formula; symmetry; method; result; observed
LaRh12B6; R-3m; r2SCAN meta-GGA; N(EF) 0.74 per eV per atom; -
Zr5GaSb3; P63/mcm; r2SCAN meta-GGA; formation energy -0.9 eV per atom; -
MgMn3Te4; P-4m2; r2SCAN+rVV10; volume 31 Å^3/atom; -
BaMnSe3; C2/c; r2SCAN+rVV10; "44 component of the elastic stiffness tensor in Voigt notation 0.7 GPa; 55 component of the elastic stiffness tensor in Voigt notation 10.3 GPa; 66 component of the elastic stiffness tensor in Voigt notation 22.7 GPa; 15 component of the elastic stiffness tensor in Voigt notation -0.1 GPa; 25 component of the elastic stiffness tensor in Voigt notation -0.2 GPa; 35 component of the elastic stiffness tensor in Voigt notation 10.5 GPa"; -
InGa2Sn2; I4/mmm; r2SCAN meta-GGA; "σ_abs/V for a small spherical nanoparticle in water at λ = 400–700 nm 6.3 μm²/μm³; σ_abs/V for a small spherical nanoparticle in water at λ = 700–1350 nm 2.3 μm²/μm³"; -
NbFe2Pd6; C2/m; r2SCAN meta-GGA; "4d-projected electron count per Nb site in the occupied bands 4.1; Nb 4d-band center vs. EF (occupied states) -2.94 eV; 3d-projected electron count per Fe site in the occupied bands 6.4; Fe 3d-band center vs. EF (occupied states) -3.46 eV; 4d-projected electron count per Pd site in the occupied bands 9.3; Pd 4d-band center vs. EF (occupied states) -3.26 eV"; -
calcium titanate; Cmcm; r2SCAN shifted to the HSE06 gap; "refractive index at 589 nm for light polarized along a 2.32; refractive index for 589 nm light polarised parallel to the b-axis 2.32; refractive index at 589 nm for light polarized along c 2.31"; CaTiO3 (perovskite, Pnma): refractive index 2.3, refractive index 2.34 (at 589 nm)
Mg6Cu2Ag; Immm; r2SCAN meta-GGA; "interband imaginary permittivity ε″ at 0.5 eV 149; interband imaginary permittivity ε″ at 0.75 eV 109; interband imaginary permittivity ε″ at 1 eV 70; interband imaginary permittivity ε″ at 1.25 eV 41; interband imaginary permittivity ε″ at 1.5 eV 26; interband imaginary permittivity ε″ at 2 eV 12"; -
FeNi2Ir; P4/mmm; r2SCAN meta-GGA; "magnetic polarization J 1.30 T; spin polarisation at the Fermi level 4 %"; -
Si7C; P-43m; r2SCAN meta-GGA; "3p-projected local density of states at the Fermi level per eV per silicon atom 0.020; 2p-projected local density of states at the Fermi level per eV per carbon atom 0.016"; -
La2ZnSn2; C2/m; r2SCAN meta-GGA; "11 component of the elastic stiffness tensor in Voigt notation 100 GPa; 12 component of the elastic stiffness tensor in Voigt notation 23.8 GPa; 13 component of the elastic stiffness tensor in Voigt notation 31.5 GPa; 22 component of the elastic stiffness tensor in Voigt notation 107 GPa; 23 component of the elastic stiffness tensor in Voigt notation 45.5 GPa; 33 component of the elastic stiffness tensor in Voigt notation 99.1 GPa"; -
TiRh2P12; C2/c; r2SCAN meta-GGA; "free-carrier plasma frequency 1.68 eV; RMS Fermi velocity 3.42 ×10⁵ m/s; ρ·λ 64.2 ×10⁻¹⁶ Ω m²; ħω_p,min 1.38 eV; plasma frequency along the direction where it is highest 1.98 eV; resistivity scaling figure of merit ρλ for the best axis 44.7 ×10⁻¹⁶ Ω m²"; -
BiMoF6; R-3; r2SCAN+U; "ratio of bulk modulus to shear modulus 1.20; longitudinal acoustic velocity 2.50 km/s; transverse acoustic velocity 1.57 km/s; average sound velocity 1.73 km/s; Debye temperature 203 K; minimum phonon thermal conductivity 0.49 W/m-K"; -
NdIr2Ge2; P4/nmm; r2SCAN meta-GGA; "shear modulus μ 58.3 GPa; elastic modulus (E) 157 GPa; transverse contraction ratio 0.35; density ρ 12.2 g cm⁻³; K 169 GPa; universal anisotropy index (5G_V/GR + KV/KR − 6) 0.06"; -
La2CuZn3; Fmmm; r2SCAN meta-GGA; "3d-projected electron count per Zn site in the occupied bands 9.9; Zn 3d-band center vs. EF (occupied states) -7.35 eV"; -
Cs2KAmBr6; Fm-3m; r2SCAN+rVV10; "magnitude of ms(Am) with SOC 5.62 μB; net spin magnetisation including spin-orbit coupling 5.84 μB per formula unit"; -
BaHfSe2S; P4/mmm; r2SCAN+rVV10; "Ba-site Vzz -0.49 ×10²¹ V/m²; quadrupole asymmetry parameter for barium 0.00; magnitude of the Ba quadrupole coupling constant 2.78 MHz; max. NQR freq. (Ba) 1.39 MHz; Hf-site Vzz -14.4 ×10²¹ V/m²; quadrupole asymmetry parameter for hafnium 0.00"; -
MgV3Ru4; P4/mmm; r2SCAN meta-GGA; "Mg-site Vzz 0.07 ×10²¹ V/m²; quadrupole asymmetry parameter for magnesium 0.00; magnitude of the Mg quadrupole coupling constant 0.354 MHz; max. NQR freq. (Mg) 0.106 MHz"; -
CaYRh; I4mm; r2SCAN+rVV10; "mean Bader atomic volume of calcium 16.8 Å^3; mean Bader atomic volume of yttrium 26.1 Å^3; mean Bader atomic volume of rhodium 34.2 Å^3"; -
CaAu2In3; Pmc21; r2SCAN meta-GGA; "σ_abs/V for a small spherical nanoparticle in water at λ = 400–700 nm 13 μm²/μm³; σ_abs/V for a small spherical nanoparticle in water at λ = 700–1350 nm 2.7 μm²/μm³"; -
Ce2CuBr8; P1; r2SCAN+rVV10; "Cu–Br nearest-neighbor distance 2.42 Å; Ce–Br nearest-neighbor distance 2.87 Å"; -
C10H6Br2O2; P21/c; r2SCAN+rVV10; "mean Bader atomic volume of carbon 10.0 Å^3; mean Bader atomic volume of hydrogen 6.2 Å^3; mean Bader atomic volume of oxygen 15.4 Å^3; mean Bader atomic volume of bromine 34.1 Å^3"; -
Y4Cu3Bi8; P-4m2; r2SCAN+rVV10; density of states at the Fermi level with spin-orbit coupling 0.31 per eV per atom; -
Ca3LaMg8; R3m; r2SCAN meta-GGA; ρ × λ (worst axis) 24.3 ×10⁻¹⁶ Ω m²; -
Na4Rh3VS8; R-3m; r2SCAN meta-GGA; conduction-band effective mass 3.70 m₀; -
Mg2RhAl6; P-3m1; r2SCAN meta-GGA; "Al-site Vzz 1.56 ×10²¹ V/m²; quadrupole asymmetry parameter for aluminum 0.69; magnitude of the Al quadrupole coupling constant 5.53 MHz; max. NQR freq. (Al) 1.54 MHz"; -
Eu2Co(SO4)2(TeO3)2; P-1; r2SCAN+U; "magnitude of ms(Eu) with SOC 6.05 μB; magnitude of ms(Co) with SOC 2.44 μB; net spin magnetisation including spin-orbit coupling 14.95 μB per formula unit"; -
Y4Ge5Si2; P2/m; r2SCAN meta-GGA; "σ_abs/V for a small spherical nanoparticle in water at λ = 400–700 nm 14 μm²/μm³; σ_abs/V for a small spherical nanoparticle in water at λ = 700–1350 nm 4.1 μm²/μm³"; -
Tb2Al; Pnma; r2SCAN meta-GGA; N(EF) 0.77 per eV per atom; -
V3Se2S2; C2/m; r2SCAN meta-GGA; "Se-site Vzz -3.72 ×10²¹ V/m²; quadrupole asymmetry parameter for selenium 0.26; S-site Vzz -1.62 ×10²¹ V/m²; quadrupole asymmetry parameter for sulfur 0.85; magnitude of the S quadrupole coupling constant 2.73 MHz; max. NQR freq. (S) 1.52 MHz"; -
AgZn3(CO3)4; C2; r2SCAN meta-GGA; "ratio of bulk modulus to shear modulus 2.77; longitudinal acoustic velocity 6.25 km/s; transverse acoustic velocity 3.09 km/s; average sound velocity 3.46 km/s; Debye temperature 476 K; minimum phonon thermal conductivity 1.5 W/m-K"; -
Ca3Zn2Sn4; C2/m; r2SCAN meta-GGA; "R(450 nm) 58 %; R(550 nm) 55 %; R(633 nm) 53 %; R(650 nm) 52 %"; -